r2SCAN meta-GGA run on AuGa2 on AlGaSb2(110) finished: interface energy = 0.51 J/m²
r2SCAN+rVV10 run on GdTaO₄(010) with a La₂SiO₅(100) overlayer finished: work of separation = 1.43 J/m², shortest distance across = 2.25 Å, interface dipole = -2.30 eV
r2SCAN+rVV10 run on CoAl₂O₄(110) with a LaCrO₃(100) overlayer finished: work of separation = 3.15 J/m², shortest distance across = 1.80 Å, interface dipole = -1.17 eV
r2SCAN+rVV10 run on Hf(0001)/polar orthorhombic hafnia-type HfO₂(100) (remark: this method failed a lab check: a work of adhesion's change between two substrates) finished: work of separation = 2.50 J/m², work of adhesion (at most twice the metal's surface energy) = 2.50 J/m², contact angle = 81 degrees
r2SCAN+rVV10 run on vertical PtSe₂/WTeS heterostructure of monolayers finished: binding energy = 16.23 meV/Å², spacing = 3.373 Å, interface dipole = -0.012 eV
r2SCAN+rVV10 run on MgAl₂C₂(101̄1) with a BaAl₂Te₄(100) overlayer finished: work of separation = 0.32 J/m², shortest distance across = 2.81 Å, interface dipole = -0.09 eV
r2SCAN+rVV10 run on Ge₂Sb₂Te₅(0001) with a fcc Co(111) overlayer (remark: this method failed a lab check: work of separation) finished: work of separation = 1.36 J/m²
r2SCAN meta-GGA run on Y₅Ge₃ on ZnO(0001) finished: interface energy = -4.02 J/m²